Simulation summary

Calculations on SiHFI2 + HF → SiF2I2 + H2 (gas-phase protonolysis) with PW6B95-D3(BJ)//ωB97X-D3(BJ) yield a heat of reaction ΔH at 298 K of -128.5 kJ mol⁻¹.